DFT results

hexagonal gallium nitride, iron-hydrogen pair (Fe_Ga–H_i), most favourable atomic arrangement for each defect charge by r²SCAN (remark: not checked against measurements) -> ΔV_rel (q = +1, EF = EV) 7.2 Å^3, relaxation volume in charge state +1 with the Fermi level at the conduction band minimum 12.9 Å^3, ∂E^f/∂ε_biax, (001) plane, tensile ε > 0, q = +1, EF = VBM -168 meV/%, slope of defect formation energy vs. tensile strain, uniaxial stress along [100], charge +1, Fermi level at the valence band edge -57 meV/%
Ta4N5 in I4/m, interstitial B, most stable site, B next to 3 N by r²SCAN (remark: rough, from a coarse k-mesh) -> trace of the relaxation volume tensor 5.2 Å^3
rutile germanium dioxide in P4_2/mnm, #136, chromium-on-germanium substitution, most favourable atomic arrangement for each defect charge by r²SCAN (remark: not checked against measurements) -> ΔV_rel (q = -1, EF = EV) 3.2 Å^3, relaxation volume in charge state -1 with the Fermi level at the conduction band minimum -5.0 Å^3
NiSi in Pnma, S migration by the interstitial mechanism, at rest S takes a site of Ni and pushes that atom out, at the highest saddle for diffusion within the (100) plane, S next to 4 Si and 3 Ni, host Ni displaced off the lattice sites by r²SCAN (remark: rough, from a coarse k-mesh) -> trace of the relaxation volume tensor 22.5 Å^3
alpha-Al2O3 in R-3c, Se on O's site, in its lowest form at each charge by HSE06 (remark: not checked against measurements) -> Ω_rel at q = 0 18.3 Å^3, biaxial strain coefficient of the formation energy, (001) plane, tensile strain positive, charge state q = 0 -465 meV/%, minimum ∂E_form/∂ε over orientations, uniaxial tension along [100] with lateral relaxation, charge state 0 -165 meV/%, rate of change of the formation energy with uniaxial-stress tensile strain along [100], q = 0, highest value over orientations -162 meV/%
monoclinic zirconia, carbon-calcium pair (C_O–Ca_Zr), most favourable atomic arrangement for each defect charge by r²SCAN (remark: not checked against measurements) -> ΔV_rel (q = +4, EF = EV) 16.5 Å^3, relaxation volume in charge state +4 with the Fermi level at the conduction band minimum 17.0 Å^3, ∂E^f/∂ε_biax, (001) plane, tensile ε > 0, q = +4, EF = VBM -183 meV/%, slope of defect formation energy vs. tensile strain, uniaxial stress along [100], charge +4, Fermi level at the valence band edge -70 meV/%
hafnium silicate in I4_1/amd, #141, lanthanum-silicon pair (La_Hf–Si_Hf), most favourable atomic arrangement for each defect charge by DD-r2SCAN (remark: not checked against measurements) -> ΔV_rel (q = -2, EF = EV) 20.7 Å^3, relaxation volume in charge state -2 with the Fermi level at the conduction band minimum 13.0 Å^3
α-calcium fluoride, sodium-fluorine pair (Na_Ca–F_i), most favourable atomic arrangement for each defect charge by r²SCAN (remark: not checked against measurements) -> Ω_rel at q = 0 12.2 Å^3, lower bound over defect orientations of the formation energy change per unit tensile biaxial strain in the (001) plane, defect charge 0 -98 meV/%, largest (most positive or least negative) strain derivative of the formation energy among defect orientations, (001) biaxial tension, q = 0 -96 meV/%, minimum ∂E_form/∂ε over orientations, uniaxial tension along [110] with lateral relaxation, charge state 0 -28 meV/%, rate of change of the formation energy with uniaxial-stress tensile strain along [110], q = 0, highest value over orientations -24 meV/%
β-silicon nitride in P6_3/m, #176, carbon-magnesium pair (C_Si–Mg_Si), most favourable atomic arrangement for each defect charge by HSE06 (remark: not checked against measurements) -> Ω_rel at q = 0 2.1 Å^3, biaxial strain coefficient of the formation energy, (001) plane, tensile strain positive, charge state q = 0 -232 meV/%, minimum ∂E_form/∂ε over orientations, uniaxial tension along [100] with lateral relaxation, charge state 0 -194 meV/%, rate of change of the formation energy with uniaxial-stress tensile strain along [100], q = 0, highest value over orientations 73 meV/%
wurtzite aluminum nitride, boron-hafnium pair (B_Al–Hf_Al), most favourable atomic arrangement for each defect charge by HSE06 (remark: not checked against measurements) -> ΔV_rel (q = +1, EF = EV) -2.6 Å^3, relaxation volume in charge state +1 with the Fermi level at the conduction band minimum 4.4 Å^3, ∂E^f/∂ε_biax, (001) plane, tensile ε > 0, q = +1, EF = VBM 94 meV/%, strain sensitivity of the defect formation energy under [100] uniaxial tensile stress, signed minimum over orientations (q = +1, Fermi level at VBM) 21 meV/%, upper limit over orientations of the formation energy vs. tensile strain slope, uniaxial stress along [100], charge +1, Fermi energy at the valence band edge 41 meV/%
molybdenum mononitride in Pnma, #62, interstitial boron, competing low-energy geometry, B–N coordination number 3, d(B–nearest ideal N site) = 1.65 Å by r²SCAN (remark: rough, from a coarse k-mesh) -> trace of the relaxation volume tensor 6.6 Å^3
silicon carbide in F-43m, #216, O_C at the ISF on the (111) plane, defect charge of 0 by r2SCAN (VASP) (remark: the charge may not stay on the guest) -> relaxation volume far from the fault 0.3 Å^3
iron in Im-3m, #229, interstitial chlorine, ferromagnetic host, a further low-energy position, chlorine adjacent to 5 iron atoms, 1.47 Å from the closest iron site of the undistorted lattice by RPBE (remark: rough, from a coarse k-mesh) -> trace of the relaxation volume tensor 23.8 Å^3
baddeleyite-type hafnium oxide, sulfur-vacancy pair (S_O–V_O), most favourable atomic arrangement for each defect charge by r²SCAN (remark: not checked against measurements) -> Ω_rel at q = 0 2.1 Å^3, biaxial strain coefficient of the formation energy, (001) plane, tensile strain positive, charge state q = 0 -242 meV/%, formation energy change per unit tensile strain under [100] uniaxial stress, defect charge 0 -19 meV/%
CoSi in P213, interstitial P, most stable site, P takes a site of Si and pushes that atom out, P next to 6 Co and 2 Si, one Si atom moved from its own site to a site of Co, host Co displaced off the lattice sites by r²SCAN (remark: rough, from a coarse k-mesh) -> trace of the relaxation volume tensor 19.8 Å^3
cubic BAs in F-43m, Ti on B's site, in its lowest form at each charge by r²SCAN (remark: not checked against measurements) -> Ω_rel at q = 0 20.9 Å^3, lower bound over defect orientations of the formation energy change per unit tensile biaxial strain in the (001) plane, defect charge 0 -302 meV/%, largest (most positive or least negative) strain derivative of the formation energy among defect orientations, (001) biaxial tension, q = 0 -243 meV/%, minimum ∂E_form/∂ε over orientations, uniaxial tension along [110] with lateral relaxation, charge state 0 -148 meV/%, rate of change of the formation energy with uniaxial-stress tensile strain along [110], q = 0, highest value over orientations -119 meV/%
cuprous oxide in Pn-3m, #224, zinc-vacancy pair (Zn_Cu–V_Cu), most favourable atomic arrangement for each defect charge by HSE06 (remark: not checked against measurements) -> Ω_rel at q = 0 -17.9 Å^3, lower bound over defect orientations of the formation energy change per unit tensile biaxial strain in the (001) plane, defect charge 0 10 meV/%, largest (most positive or least negative) strain derivative of the formation energy among defect orientations, (001) biaxial tension, q = 0 95 meV/%, minimum ∂E_form/∂ε over orientations, uniaxial tension along [110] with lateral relaxation, charge state 0 1 meV/%, rate of change of the formation energy with uniaxial-stress tensile strain along [110], q = 0, highest value over orientations 63 meV/%
MgO in Fm-3m, interstitial S, in the lowest form on its migration path by GGA-PBEsol (remark: a rival form or path lies close; not checked against measurements) -> Ω_rel at q = 0 30.0 Å^3
α-quartz SiO2 in P3221, vacancy of O next to a vacancy of Si, in its lowest form at each charge by HSE06 (remark: depends on the cell's size; not checked against measurements) -> Ω_rel at q = 0 -38.5 Å^3, biaxial strain coefficient of the formation energy, (001) plane, tensile strain positive, charge state q = 0 -68 meV/%, minimum ∂E_form/∂ε over orientations, uniaxial tension along [100] with lateral relaxation, charge state 0 -132 meV/%, rate of change of the formation energy with uniaxial-stress tensile strain along [100], q = 0, highest value over orientations 100 meV/%
fcc cobalt, substitutional hafnium by RPBE (remark: this method missed its lab check) -> trace of the relaxation volume tensor 9.4 Å^3, dE_f/dε for biaxial strain in the (111) plane, tension positive -161 meV/%, slope of defect formation energy vs. axial tensile strain, uniaxial stress in the [100] direction -30 meV/%
rhombohedral perovskite lanthanum aluminate, interstitial antimony, at the energy minimum of the migration path by r²SCAN (remark: rough, as the host's stress is far from linear; a rival form or path lies close; not checked against measurements) -> ΔV_rel (q = +3, EF = EV) 33.7 Å^3, relaxation volume in charge state +3 with the Fermi level at the conduction band minimum 30.9 Å^3
diamond cubic silicon, zinc-nickel pair (Zn_Si–Ni_i), most favourable atomic arrangement for each defect charge by DD-r2SCAN (remark: the spin is unsure) -> Ω_rel at q = 0 4.5 Å^3, biaxial strain coefficient of the formation energy, (001) plane, tensile strain positive, charge state q = 0 -35 meV/%, minimum ∂E_form/∂ε over orientations, uniaxial tension along [110] with lateral relaxation, charge state 0 -48 meV/%, rate of change of the formation energy with uniaxial-stress tensile strain along [110], q = 0, highest value over orientations 15 meV/%
rutile SnO2 in P42/mnm, Al on Sn's site next to Al on Sn's site, in its lowest form at each charge by r²SCAN (remark: the pair may not be bound; not checked against measurements) -> ΔV_rel (q = -2, EF = EV) -14.4 Å^3, relaxation volume in charge state -2 with the Fermi level at the conduction band minimum -31.5 Å^3, ∂E^f/∂ε_biax, (001) plane, tensile ε > 0, q = -2, EF = VBM 146 meV/%, slope of defect formation energy vs. tensile strain, uniaxial stress along [100], charge -2, Fermi level at the valence band edge 29 meV/%
zincblende aluminum arsenide in F-43m, #216, interstitial zinc, at the energy minimum of the migration path by HSE06 (remark: not checked against measurements) -> ΔV_rel (q = +2, EF = EV) 12.9 Å^3, relaxation volume in charge state +2 with the Fermi level at the conduction band minimum 6.1 Å^3
ZB gallium arsenide, zinc-on-gallium substitution, most favourable atomic arrangement for each defect charge by r²SCAN -> ΔV_rel (q = -1, EF = EV) -1.3 Å^3, relaxation volume in charge state -1 with the Fermi level at the conduction band minimum -19.1 Å^3, ∂E^f/∂ε_biax, (001) plane, tensile ε > 0, q = -1, EF = VBM 7 meV/%, slope of defect formation energy vs. tensile strain, uniaxial stress along [110], charge -1, Fermi level at the valence band edge 3 meV/%
β-gallium oxide in C2/m, #12, calcium-silicon pair (Ca_Ga–Si_Ga), most favourable atomic arrangement for each defect charge by HSEsol (remark: not checked against measurements) -> ΔV_rel (q = +1, EF = EV) 7.8 Å^3, relaxation volume in charge state +1 with the Fermi level at the conduction band minimum 14.9 Å^3
anatase TiO2 in I41/amd, interstitial K, in the lowest form on its migration path by GGA-PBEsol (remark: not checked against measurements) -> ΔV_rel (q = +1, EF = EV) 16.8 Å^3, relaxation volume in charge state +1 with the Fermi level at the conduction band minimum 15.6 Å^3
zircon-type ZrSiO4, phosphorus-vacancy pair (P_Si–V_O), most favourable atomic arrangement for each defect charge by DD-r2SCAN (remark: not checked against measurements) -> Ω_rel at q = 0 -0.8 Å^3
ruthenium dioxide in P4_2/mnm, #136, helium trapped by the ruthenium vacancy, He at a site neighboring 6 O by r²SCAN (remark: run without spin, though r2SCAN would give the crystal moments; rough, from a coarse k-mesh) -> trace of the relaxation volume tensor 3.1 Å^3